DFT results

- HfO2 [Pca21], Ti on Hf's site next to interstitial H, charge +2, spin 1/2, about C1 symmetry, nucleus: O with 3 Hf at 2.01 to 2.20 Å, 4.97 Å from the atom with the most spin: hybrid DFT (HSE06) (remark: the electron may be partly the host's own) ¹⁷O A_iso -3.48 MHz, anisotropic ¹⁷O hyperfine coupling constant b (A∥ = a + 2b) -3.31 MHz, eQV_zz/h at the ¹⁷O nucleus 1.84 MHz, EFG asymmetry (V_xx − V_yy)/V_zz 0.39, Voronoi atomic spin population ρ 0.018 electrons, l = 0 projected spin population in the atom's PAW sphere 0.001 electrons
- α-aluminum oxide [R3̄c], C_Al–Zn_Al complex, charge +1, spin 1/2, about C1 symmetry, nucleus: O with 4 Al at 1.87 to 2.02 Å, 2.53 Å from the atom with the most spin: r²SCAN on HSE06 geometries (remark: in a test radical the isotropic part was over 25% off the all-electron value) ¹⁷O A_iso -15.8 MHz, anisotropic ¹⁷O hyperfine coupling constant b (A∥ = a + 2b) -15.9 MHz